1. alpha-quartz-type gallium arsenate: r2SCAN (remark: signs depend on the cell's orientation) piezoelectric strain constant d11 7.4 pC/N, piezoelectric strain constant d14 6.0 pC/N
2. CuBS2 in I-42d: r2SCAN (remark: signs depend on the cell's orientation) piezoelectric strain constant d14 -0.4 pC/N, piezoelectric strain constant d36 -2.0 pC/N
3. zinc iodate in P2_1: r2SCAN (remark: signs depend on the cell's orientation) piezoelectric strain constant d14 -2.1 pC/N, piezoelectric strain constant d16 -40.7 pC/N, piezoelectric strain constant d21 1.6 pC/N, piezoelectric strain constant d22 -43.7 pC/N, piezoelectric strain constant d23 4.7 pC/N, piezoelectric strain constant d25 -3.9 pC/N
4. Sr2ZnHfS5 in Cmc2_1: r2SCAN (remark: signs depend on the cell's orientation) piezoelectric strain constant d15 2.8 pC/N, piezoelectric strain constant d24 -2.1 pC/N, piezoelectric strain constant d31 -0.5 pC/N, piezoelectric strain constant d32 -1.3 pC/N, piezoelectric strain constant d33 8.6 pC/N
5. KBBF in R32: r2SCAN (remark: signs depend on the cell's orientation) piezoelectric strain constant d11 -0.2 pC/N, piezoelectric strain constant d14 1.5 pC/N
6. yttrium oxide hydroxide nitrate in P2_1: r2SCAN (remark: signs depend on the cell's orientation) piezoelectric strain constant d34 -1.5 pC/N, piezoelectric strain constant d36 0.2 pC/N
7. CaLaFeWO6 in P1: r²SCAN+U and HSE06 (remark: signs depend on the cell's orientation) piezoelectric strain constant d21 0.0 pC/N, piezoelectric strain constant d22 0.2 pC/N, piezoelectric strain constant d23 -0.1 pC/N, piezoelectric strain constant d24 -1.0 pC/N, piezoelectric strain constant d25 -0.3 pC/N, piezoelectric strain constant d26 -1.9 pC/N
8. AlTiO3 in P1: r²SCAN+U and HSE06 (remark: signs depend on the cell's orientation) piezoelectric strain constant d31 -0.4 pC/N, piezoelectric strain constant d32 0.3 pC/N, piezoelectric strain constant d33 0.4 pC/N, piezoelectric strain constant d34 1.5 pC/N, piezoelectric strain constant d35 -2.7 pC/N, piezoelectric strain constant d36 2.0 pC/N